Crystal  Space group  Theory  Calculated absolute deviation of the optical gap from 4.4 eV [eV]
trigonal Br1 H3 Sr2  P3̄m1, no. 164  derived from G0W0 with the Wannier-Mott model (from r²SCAN)  0.52